Computed values

Formula & Space group & System & Functional & Remark & Isotropic ⁶⁷Zn hyperfine coupling a [MHz] & Axial ⁶⁷Zn hyperfine coupling b (A∥ = a + 2b) [MHz] \\
\hline
InGaZnO4 & P2/m & Al on Zn's site next to a vacancy of In, Ga and Zn ordered in rows, charge -1, spin 1/2, on the In site with 6 O at a mean 2.19 Å, about Cs symmetry, nucleus: Zn with 5 O at 1.96 to 2.22 Å, 2.02 Å from the atom with the most spin & r2SCAN on HSE06 geometries & the isotropic part lacks core polarization & -25.0 & 3.75 \\